DFT results

1. Ga2NP [Pmc21], (110) surface, 15.2 Å film: HSE06 mean distance to the nearest neighbour 2.030 Å, distance between the film's outermost nuclei 14.01 Å, shortest distance between two atoms 1.815 Å